First-principles data

compound, case, theory, remark, C_Q (e²qQ/h) of ¹⁷O [MHz]
amorphous InGaZnO4 with a low mass density of 5.24 g cm⁻³, "O atom (bonded to 2 Ga and 1 Zn; 3.58 Å from the defect) at interstitial H (charge -1; as H on metal; nearest metals Zn at 1.7 Å, Zn at 1.8 Å, Zn at 2.9 Å, In at 3.0 Å and Ga at 3.6 Å)", LAK on r2SCAN geometries, such values missed their lab check; a learned potential made the glass; usually not the lowest form at this charge; includes a lasting rearrangement of the glass, 3.93